Simulation summary

Calculations on a Cl atom (in Cl3Si; bonded to Si, and to Hf of the surface; one of 2 alike) of reacted SiCl4 (split into Cl3Si (on Hf and O) and Cl (with no bond to the surface)) on hydroxylated monoclinic HfO2(-111), with 2.3 terminal OH, 2.3 bridging OH and 2.3 H2O per nm² (coverage 0.76 per nm²) with r2SCAN+rVV10 (remark: other products may be lower) yield a length of the Cl–Si bond of 2.20 angstrom, a Cl–Hf(surf) bond length of 2.73 angstrom and a height above the topmost non-hydrogen atom of the adsorbate-free surface of 0.5 angstrom.